compound	space group	system	functional	remark	result
CrGa4	R-3m	substitutional cobalt impurity at the chromium site, 1 in 5	PBEsol	-	energy of substitution 0.04 eV
InVO4	-	thin (001)-oriented layer, about 7 Å thick	r2SCAN	-	calculated electronic band gap 1.90 eV
VPt8	I4/mmm	substitutional germanium impurity at the platinum site (next to 10 Pt and 2 V), 1 in 24	HISS	-	D(E) averaged from about 0.4 eV below to about 0.4 eV above EF 0.642 states/eV per atom
Ag2In2SeTe3	C2	substitutional silicon impurity at the indium site, 1 in 8	HSE06	-	calculated maximum gap around the Fermi energy 0.752 eV; calculated energy of the lowest unoccupied state relative to the highest occupied state 0.000 eV
Sr2TiO3F2	P4/nmm	(100) surface, 9.4 Å film	HSE06	-	γ_surf 0.66 J/m2
Pd2Au2AgCu2	C2/m	-	PBEsol	-	elastic-constant Debye temperature TD 236.7 K
ScPtAgZn	F-43m	(110) slab, 9.0 Å film	r2SCAN	-	work function 4.08 eV
Cs2CdTiO4	I-4	-	HSE06	-	volume per atom 20.6 A^3/atom
Sc6AlN7	C2/m	neutral vacancy on the scandium sublattice (site 3 of 3), 42-atom cell	HSE06	-	calculated maximum gap around the Fermi energy 1.580 eV; calculated energy of the lowest unoccupied state relative to the highest occupied state 0.000 eV
Sc4As2PS	Imma	-	HSE06	doubtful: it includes the strain energy of another functional's geometry	formation energy from the elements -1.77 eV per atom
Hf3Zr3CoAlIn	P-6	-	r2SCAN	-	D(E) averaged from about 0.4 eV below to about 0.4 eV above EF 0.941 states/eV per atom; formation energy referenced to the P-62m phases of Hf3Zr3CoIn2 and Hf3Zr3CoAl2 -0.916 meV/atom
TaCrAlC	P63mc	-	PET-OMat-S (machine-learned potential)	-	VRH shear modulus G 106.9 GPa; modulus of elasticity (Hill average) 262.2 GPa; stiffness matrix element C11 296.8 GPa; stiffness matrix element C12 85.21 GPa; stiffness matrix element C13 103.5 GPa; stiffness matrix element C33 257.1 GPa
Al5NAs3Sb	P1	substitutional bismuth impurity at the antimony site, 1 in 4	PBEsol	-	energy of substitution 0.60 eV
ScGa5Al2N8	Cm	Fe substituting for Ga (site 5 of 5), 1 in 10	r2SCAN+rVV10	-	energy of substitution 1.66 eV
Ta3Nb2Mo2P7	P3m1	Zr substituting for Nb (site 2 of 2), 1 in 6	r2SCAN	-	unit-cell parameter a 3.305 Å; c lattice constant 23.03 Å; mean dopant-site bond length (CN = 6) 2.600 Å; change in average atomic volume 0.772 %
Ca2MgHf9N3	P-3m1	-	r2SCAN	-	D(E) averaged from about 0.4 eV below to about 0.4 eV above EF 0.669 states/eV per atom; formation energy referenced to the Pm-3m phases of MgHf3N and CaHf3N 15.07 meV/atom